{"compound": "Mg-Ag-In compound Mg3Ag4In", "space_group": "R-3m", "method": "DFT (r2SCAN)", "real part of the relative permittivity at 633 nm": -7.4, "dielectric loss factor ε″ at 633 nm wavelength": 23}
{"compound": "AgMnS2 (silver manganese sulfide)", "space_group": "P6_3/mmc", "method": "DFT (r2SCAN)", "real part of the relative permittivity at 633 nm": 6.5, "dielectric loss factor ε″ at 633 nm wavelength": 6.0}